- TlBe2CrF8 (R-3, no. 148): r2SCAN+U shifted to the HSE06 gap lowest photon energy with direct absorption coefficient α_dir ≥ 1 μm⁻¹ 5.06 eV, calculated onset energy in excess of the band gap Eg 0.04 eV, lowest photon energy with direct absorption coefficient α_dir ≥ 10 μm⁻¹ 6.87 eV, direct absorption coefficient at 589 nm 0.00 per μm, ideal PCE at 0.5 μm absorber thickness (direct transitions only) 0.0 %